r2SCAN with spin-orbit coupling gives Cu2MgSnTe4 (I-42m) a split-off energy of the valence edge in r2SCAN of 0.474 eV, a spin splitting at the valence edge in r2SCAN of 14 meV, a linear coefficient of the valence edge's spin splitting in r2SCAN of 0.26 eV Å, a share of Rashba's pattern in the valence edge's spins in r2SCAN of 0.00 % and a share of the valence edge's spins on one axis in r2SCAN of 50 %.

r2SCAN with spin-orbit coupling gives LiCuIn2Te4 (I-4) a split-off energy of the valence edge in r2SCAN of 0.564 eV, a spin splitting at the valence edge in r2SCAN of 0.000 meV, a spin splitting at the conduction edge in r2SCAN of 0.000 meV, a linear coefficient of the conduction edge's spin splitting in r2SCAN of 0.10 eV Å and a share of Rashba's pattern in the conduction edge's spins in r2SCAN of 0.00 %.

r2SCAN with spin-orbit coupling predicts that Mg2CdSe3 (Cc) has a split-off energy of the valence edge in r2SCAN of 0.365 eV, a spin splitting at the valence edge in r2SCAN of 0.000 meV, a linear coefficient of the valence edge's spin splitting in r2SCAN of 0.04 eV Å, a share of Rashba's pattern in the valence edge's spins in r2SCAN of 0.00 % and a spin splitting at the conduction edge in r2SCAN of 0.000 meV.

r2SCAN with spin-orbit coupling gives stannite Cu2CdSiTe4 a split-off energy of the valence edge in r2SCAN of 0.516 eV, a spin splitting at the valence edge in r2SCAN of 0.000 meV, a linear coefficient of the valence edge's spin splitting in r2SCAN of 0.11 eV Å, a share of Rashba's pattern in the valence edge's spins in r2SCAN of 0.00 % and a share of the valence edge's spins on one axis in r2SCAN of 50 %.

r2SCAN with spin-orbit coupling predicts that ScSiTe3 (P-31m) has a split-off energy of the valence edge in r2SCAN of 0.798 eV, a spin splitting at the valence edge in r2SCAN of 0.000 meV, a linear coefficient of the valence edge's spin splitting in r2SCAN of 0.00 eV Å, a share of Rashba's pattern in the valence edge's spins in r2SCAN of 0.00 % and a spin splitting at the conduction edge in r2SCAN of 0.000 meV.

r2SCAN with spin-orbit coupling gives MgHg3Te4 (I-42m) a split-off energy of the valence edge in r2SCAN of 0.763 eV, a spin splitting at the valence edge in r2SCAN of 0.000 meV, a linear coefficient of the valence edge's spin splitting in r2SCAN of 0.03 eV Å, a share of Rashba's pattern in the valence edge's spins in r2SCAN of 0.00 % and a spin splitting at the conduction edge in r2SCAN of 0.000 meV.

r2SCAN with spin-orbit coupling predicts that In3AsP2 (Cc) has a split-off energy of the valence edge in r2SCAN of 0.179 eV, a spin splitting at the valence edge in r2SCAN of 0.000 meV, a linear coefficient of the valence edge's spin splitting in r2SCAN of 0.03 eV Å, a share of Rashba's pattern in the valence edge's spins in r2SCAN of 0.00 % and a spin splitting at the conduction edge in r2SCAN of 0.000 meV.

r2SCAN with spin-orbit coupling gives ordered Mg0.25Cd0.75Te (P-43m) a split-off energy of the valence edge in r2SCAN of 0.824 eV, a spin splitting at the valence edge in r2SCAN of 0.000 meV, a spin splitting at the conduction edge in r2SCAN of 0.000 meV, a linear coefficient of the conduction edge's spin splitting in r2SCAN of 0.00 eV Å and a share of Rashba's pattern in the conduction edge's spins in r2SCAN of 0.00 %.

r2SCAN with spin-orbit coupling gives HgCd2Se2S (Cmc21) a split-off energy of the valence edge in r2SCAN of 0.204 eV, a spin splitting at the valence edge in r2SCAN of 0.000 meV, a linear coefficient of the valence edge's spin splitting in r2SCAN of 0.08 eV Å, a share of Rashba's pattern in the valence edge's spins in r2SCAN of 89 % and a share of the valence edge's spins on one axis in r2SCAN of 81 %.

r2SCAN with spin-orbit coupling gives CuZn2GaTe4 (I-42m) a split-off energy of the valence edge in r2SCAN of 0.622 eV, a spin splitting at the valence edge in r2SCAN of 0.000 meV, a linear coefficient of the valence edge's spin splitting in r2SCAN of 0.06 eV Å, a share of Rashba's pattern in the valence edge's spins in r2SCAN of 0.00 % and a share of the valence edge's spins on one axis in r2SCAN of 50 %.

r2SCAN with spin-orbit coupling predicts that ordered CdGeAs0.5P1.5 (C2) has a split-off energy of the valence edge in r2SCAN of 0.144 eV, a spin splitting at the valence edge in r2SCAN of 0.000 meV, a linear coefficient of the valence edge's spin splitting in r2SCAN of 0.26 eV Å, a share of Rashba's pattern in the valence edge's spins in r2SCAN of 27 % and a share of the valence edge's spins on one axis in r2SCAN of 82 %.

r2SCAN with spin-orbit coupling predicts that chalcopyrite lithium aluminum ditelluride has a split-off energy of the valence edge in r2SCAN of 0.852 eV, a spin splitting at the valence edge in r2SCAN of 6 meV, a linear coefficient of the valence edge's spin splitting in r2SCAN of 0.20 eV Å, a share of Rashba's pattern in the valence edge's spins in r2SCAN of 0.00 % and a share of the valence edge's spins on one axis in r2SCAN of 50 %.

r2SCAN with spin-orbit coupling predicts that AgCd2AlTe4 (I-42m) has a split-off energy of the valence edge in r2SCAN of 0.708 eV, a spin splitting at the valence edge in r2SCAN of 13 meV, a linear coefficient of the valence edge's spin splitting in r2SCAN of 0.29 eV Å, a share of Rashba's pattern in the valence edge's spins in r2SCAN of 0.00 % and a share of the valence edge's spins on one axis in r2SCAN of 50 %.